DFT results

- rhombohedral K2Au3Tl (R-3m): PBE density 9.10 g/cm³, energy above competing phases 66 meV/atom, cohesive energy 2.37 eV/atom, states at Fermi level 0.31 per eV per atom
- rhombohedral AcOF (R-3m): r2SCAN density 8.17 g/cm³, energy above competing phases -59 meV/atom, cohesive energy 6.55 eV/atom; vs measured: AcOF (CaF2 type, Fm-3m): density 8.28 g/cm³ (X-ray density from lattice constants, X-ray diffraction)
- monoclinic OsO2 (P21/c): r2SCAN density 11.80 g/cm³, cohesive energy 5.64 eV/atom, states at Fermi level 0.211 per eV per atom; vs measured: OsO2 (P42/mnm): cohesive energy 5.47 eV per atom (heats of formation); OsO2 (phase not stated): density 11.4 g/cm³ (tetragonal)
- RaLu2O4 (Cmcm): r2SCAN density 9.79 g/cm³, energy above competing phases 87 meV/atom, cohesive energy 6.51 eV/atom
- tetragonal Ba2IrH5 (I4mm): r2SCAN density 5.98 g/cm³, energy above competing phases 1 meV/atom, cohesive energy 3.53 eV/atom
- tetragonal Y2ZnO2Cl4 (P-4m2): r2SCAN+rVV10 density 3.89 g/cm³, energy above competing phases 23 meV/atom, cohesive energy 5.16 eV/atom
- orthorhombic ordered NiSn0.2Si0.8 (Cmc21): PBEsol density 6.75 g/cm³, states at Fermi level 0.27 per eV per atom
- tetragonal DyCo2Ge2 (I4/mmm): PBE density 8.93 g/cm³, energy above competing phases -83 meV/atom, states at Fermi level 0.61 per eV per atom
- monoclinic FeGa4N5 (C2): r2SCAN density 5.91 g/cm³, energy above competing phases 34 meV/atom, cohesive energy 4.51 eV/atom
- TaMo2B3 (Cmcm): PBE density 10.47 g/cm³, energy above competing phases 2 meV/atom, cohesive energy 7.20 eV/atom, states at Fermi level 0.35 per eV per atom
- monoclinic KYGeS4 (P21): r2SCAN density 3.05 g/cm³, energy above competing phases -20 meV/atom, cohesive energy 4.42 eV/atom
- trigonal Ni2PdO6 (P-31m): r2SCAN+rVV10 density 5.78 g/cm³, cohesive energy 4.24 eV/atom
- rhombohedral Cs6OTeBr2 (R3): r2SCAN+rVV10 density 4.04 g/cm³, cohesive energy 2.81 eV/atom
- rhombohedral Nb3Sn2 (R-3m): r2SCAN density 8.02 g/cm³, energy above competing phases 110 meV/atom, cohesive energy 5.25 eV/atom, states at Fermi level 0.81 per eV per atom
- tetragonal RbNa2CuS2 (I4/mmm): r2SCAN density 2.66 g/cm³, cohesive energy 3.17 eV/atom
- rhombohedral Mn3CoSb2 (R3m): r2SCAN density 7.21 g/cm³, cohesive energy 3.41 eV/atom, states at Fermi level 0.31 per eV per atom